{"compound": "NiO", "space_group": "P4/nmm", "method": "LDA", "density of states N(E) averaged over approximately EF ± 0.2 eV [states/eV per atom]": 0.778, "average vF [10⁵ m/s]": 2.400, "maximum local spin moment [μB]": 0.000, "lab value": "NiO (Fm-3m): ordered moment 1.77 μB (for Ni)"}
{"compound": "CdCoO2", "space_group": "R-3m", "system": "-3.6% biaxial strain in the (11-20) plane", "method": "LDA+U", "density of states N(E) averaged over approximately EF ± 0.2 eV [states/eV per atom]": 0.515, "average vF [10⁵ m/s]": 1.223, "spin polarization near the Fermi level [%]": -98.15, "maximum local spin moment [μB]": 2.713}
{"compound": "TiTa3Mo4", "space_group": "Cmm2", "system": "+1% biaxial strain in the (010) plane, other dimensions held", "method": "r2SCAN", "density of states N(E) averaged over approximately EF ± 0.2 eV [states/eV per atom]": 0.920, "ΔE vs. the undeformed cell [meV/atom]": 4.768, "half-trace of the in-plane stress tensor (compression negative) [GPa]": 4.726}
{"compound": "K2BiSbO6", "space_group": "Fm-3m", "system": "at 9 GPa", "method": "PW91", "remark": "doubtful", "density of states N(E) averaged over approximately EF ± 0.2 eV [states/eV per atom]": 0.251}